Computed values

According to r2SCAN, Mo2Pt9Zn (P4/mmm) has an electric field gradient (EFG) Vzz at molybdenum nuclei of -0.89 ×10²¹ V/m², an asymmetry parameter of the electric field gradient at Mo of 0.00, a modulus of the molybdenum nuclear quadrupole coupling e²Qq/h of 0.474 MHz, a highest-frequency Mo NQR line of 0.142 MHz, an electric field gradient (EFG) Vzz at zinc nuclei of 0.84 ×10²¹ V/m² and an asymmetry parameter of the electric field gradient at Zn of 0.00. According to r²SCAN+rVV10, C10H22O2 (P21/c) has a mean Bader atomic volume of carbon of 7.8 Å³, a mean Bader atomic volume of hydrogen of 5.9 Å³ and a mean Bader atomic volume of oxygen of 16.4 Å³. According to r2SCAN, IrInGa2 (Cmcm) has an absorptive part ε2 of the interband dielectric function averaged from 800 to 2500 nm of 31. At the r2SCAN level, YAl11 (I41/amd) shows a bare Drude plasma energy of 5.69 eV, a lowest principal unscreened plasma frequency of 5.16 eV, a position of the lowest plasmon resonance of 15.00 eV, a LSPR quality factor −ε′/ε″ (λ = 633 nm) of 1.6, a solar absorptivity of the opaque material of 14 % and a light transmittance τv of a 10 nm layer of 10 %. According to r2SCAN, ScAgSn2 (P4/mmm) has an absorptive part of the interband relative permittivity at 0.5 eV of 86, an absorptive part of the interband relative permittivity at 0.75 eV of 45, an absorptive part of the interband relative permittivity at 1 eV of 39, an absorptive part of the interband relative permittivity at 1.25 eV of 29, an absorptive part of the interband relative permittivity at 1.5 eV of 24 and an absorptive part of the interband relative permittivity at 2 eV of 24. According to r²SCAN shifted to the HSE06 gap, La5MgRe3O16 (P-1) has a static refractive index n(0) of 2.38, an ion-clamped dielectric constant of 5.65, a n(589 nm) of 2.60, a birefringence in the long-wavelength limit of 0.260, a refractive-index anisotropy at 589 nm of 0.887 and a direct-transition absorption onset at α = 1 × 10⁴ cm⁻¹ of 1.57 eV. According to r²SCAN+U, FeCrF6 (R-3) has a site-resolved magnetic moment (Fe) of 4.10 μ_B, a site-resolved magnetic moment (Cr) of -2.36 μ_B and a site-resolved magnetic moment (F) of 0.07 μ_B. According to r2SCAN, LaCo6Ge6 (P6/mmm) has a bare Drude plasma energy of 1.85 eV, a position of the lowest plasmon resonance of 16.78 eV, a solar absorptivity of the opaque material of 46 %, a light transmittance τv of a 10 nm layer of 23 % and an absorptive part ε2 of the interband dielectric function averaged from 800 to 2500 nm of 41. At the r²SCAN shifted to the HSE06 gap level, Zn2GeSiN4 (P21) shows a static refractive index n(0) of 2.17, an ion-clamped dielectric constant of 4.69, a n(589 nm) of 2.21, a birefringence in the long-wavelength limit of 0.016, a refractive-index anisotropy at 589 nm of 0.018 and a constringence of 34. At the r2SCAN level, Y2Sc3S6 (C2/m) shows a mean atomic volume of 20.7 Å³ per atom. At the r2SCAN level, Sc3ZnC (Pm-3m) shows an average QTAIM charge of Sc of 1.53 e, an average QTAIM charge of Zn of -2.16 e and an average QTAIM charge of C of -2.41 e. According to r²SCAN shifted to the HSE06 gap with spin–orbit coupling, Ba2Sr2BiSbO (I4mm) has an ordinary index no at 589 nm (E ⊥ c) of 3.35 and a real part of the refractive index for E ∥ c at 589 nm of 3.52. At the r2SCAN level, BaGa3Sn (I4mm) shows a worst-axis ρ0λ of 90.2 ×10⁻¹⁶ Ω m². At the r²SCAN+rVV10 level, ScGe3Te6 (P21/m) shows a density of states at the Fermi level of 0.16 per eV per atom. According to r2SCAN, La8RuGe2 (C2/m) has a mean Bader atomic volume of lanthanum of 30.4 Å³, a mean Bader atomic volume of ruthenium of 33.3 Å³ and a mean Bader atomic volume of germanium of 34.2 Å³. At the r2SCAN level, Cu8ZnIn3 (R3m) shows an electric field gradient (EFG) Vzz at zinc nuclei of -0.53 ×10²¹ V/m², an asymmetry parameter of the electric field gradient at Zn of 0.00, a modulus of the zinc nuclear quadrupole coupling e²Qq/h of 1.56 MHz and a highest-frequency Zn NQR line of 0.468 MHz. At the r2SCAN level, MnPt4 (I4/m) shows an unscreened plasma frequency of 2.85 eV, a √⟨v_F²⟩ of 2.01 ×10⁵ m/s, a resistivity–mean free path product (ρλ) of 15.5 ×10⁻¹⁶ Ω m², a lowest free-carrier plasma energy of 2.73 eV, a maximum plasma energy ħω_p of 2.91 eV and a resistivity–mean free path product along the best axis of 14.7 ×10⁻¹⁶ Ω m². According to r2SCAN, Pt6Sn2B (C2/m) has a density of states at the Fermi level with spin-orbit coupling of 0.28 per eV per atom. According to r²SCAN+rVV10, Rb4TlO3 (Cc) has a closest Tl–O contact distance of 2.22 angstrom and a closest Rb–O contact distance of 2.66 angstrom. According to r2SCAN, La6In5Ga (Cmmm) has a La 5d orbital occupancy per atom of 2.2, an occupied La 5d band centre relative to EF of -1.77 eV, a La 4f orbital occupancy per atom of 0.1, an occupied La 4f band centre relative to EF of -0.99 eV, an In 5s orbital occupancy per atom of 1.2 and an occupied In 5s band centre relative to EF of -5.36 eV. According to r2SCAN, RhCu2Zn (I-4m2) has an absorptive part of the interband relative permittivity at 3 eV of 12 and an absorptive part of the interband relative permittivity at 5 eV of 6.1. At the r²SCAN+U shifted to the HSE06 gap level, Ba2NiF6 (I4/mmm) shows a direct-transition absorption onset at α = 1 × 10⁴ cm⁻¹ of 6.26 eV, a theoretical absorption edge offset above Eg of 0.04 eV, a direct-transition absorption onset at α = 10 × 10⁴ cm⁻¹ of 6.31 eV, a 589 nm absorption coefficient due to k-conserving transitions of 0.00 per μm and an ideal solar cell efficiency η (thickness L = 0.5 μm, direct absorption) of 0.0 %. According to r2SCAN, CaPdGe2 (Immm) has a second-order elastic constant C11 of 143 GPa, a second-order elastic constant C12 of 44.2 GPa, a second-order elastic constant C13 of 58.1 GPa, a second-order elastic constant C22 of 176 GPa, a second-order elastic constant C23 of 61.0 GPa and a second-order elastic constant C33 of 133 GPa. According to r2SCAN, NaTl2Rh3O8 (R3m) has a mean Bader atomic volume of sodium of 9.0 Å³, a mean Bader atomic volume of thallium of 20.6 Å³, a mean Bader atomic volume of rhodium of 12.0 Å³ and a mean Bader atomic volume of oxygen of 12.3 Å³. According to r2SCAN, CaAuZn11 (C2/m) has a volume-normalised absorption cross-section of a small spherical particle in water over 400–700 nm of 11 μm²/μm³ and a volume-normalised absorption cross-section of a small spherical particle in water over 700–1350 nm of 2.8 μm²/μm³. At the r2SCAN level, CaMgRhGe2 (I-4m2) shows an absorptive part of the interband relative permittivity at 3 eV of 11 and an absorptive part of the interband relative permittivity at 5 eV of 8.0. According to r2SCAN, SmCoGe2 (Cmcm) has a mean Bader atomic volume of samarium of 18.5 Å³, a mean Bader atomic volume of cobalt of 14.1 Å³ and a mean Bader atomic volume of germanium of 19.7 Å³. At the r2SCAN level, Zr2Co3 (Fdd2) shows a worst-axis ρ0λ of 40.6 ×10⁻¹⁶ Ω m². At the r²SCAN+rVV10 shifted to the HSE06 gap level, C10H24Ga2I6P2 (P-1) shows a 589 nm refractive index along an indicatrix axis inclined at 14° to a of 1.84, a refractive index at 589 nm in a direction 35° from the b axis of 1.93 and a refractive index at 589 nm at 32° to the c axis of 1.95. At the r²SCAN+U level, NiB2O4 (I-42d) shows a ΔHf of -2.23 eV atom⁻¹. At the r2SCAN level, MoCrNi2 (I4/mmm) shows an unscreened plasma frequency of 3.06 eV, a √⟨v_F²⟩ of 2.32 ×10⁵ m/s, a resistivity–mean free path product (ρλ) of 14.1 ×10⁻¹⁶ Ω m², a lowest free-carrier plasma energy of 2.84 eV, a maximum plasma energy ħω_p of 3.16 eV and a resistivity–mean free path product along the best axis of 13.6 ×10⁻¹⁶ Ω m². According to r2SCAN, NbSnBi (Fddd) (remark: metallic, and in good metals electrons carry most of the heat) has a bulk-to-shear modulus ratio of 1.57, a P-wave velocity VP of 4.34 km s⁻¹, a transverse wave speed cT of 2.55 km s⁻¹, an average sound velocity of 2.83 km s⁻¹, a θD of 294 K and a minimum lattice thermal conductivity of 0.64 W/m·K.